K2Zn3(SeO3)4 (C2/c): calculated and measured properties

### Density
| source | value | notes |
|---|---|---|
| r²SCAN+rVV10 | 3.95 g/cm³ | calculated |
| r2SCAN | 3.83 g/cm³ | calculated |
| expt. | 3.89 g/cm³ | calculated from X-ray cell |